First-principles data

ZnO in F-43m by DFT (PBEsol) => lattice parameter along the a axis 4.551 Å, density 5.734 g/cm^3, average nearest-neighbor distance 1.971 Å, average distance between Zn and its 4 nearest neighbours 1.971 Å; vs expt.: a = 4.47 Å (zinc-blende); ZnO (zincite, P63mc): density = 5.606 g/cm³
TaS2 (tantalum disulfide), 2D form by r²SCAN+D3(BJ) => lattice parameter along the a axis 3.375 Å, average nearest-neighbor distance 2.468 Å, distance between the outermost atomic planes 3.029 Å
Ta2PSbS2 in Cm by DFT (PBE) => lattice parameter along the a axis 8.849 Å, unit cell dimension b 3.300 Å, cell parameter along the c axis 8.108 Å, density 8.190 g/cm^3, average nearest-neighbor distance 2.516 Å, β (conventional cell) 97.56 deg
ordered Sn0.25Si0.75 in P3m1, #156 by DFT (PBEsol) => lattice parameter along the a axis 4.015 Å, cell parameter along the c axis 6.666 Å, density 3.622 g/cm^3, average nearest-neighbor distance 2.416 Å, average distance between Sn and its 4 nearest neighbours 2.542 Å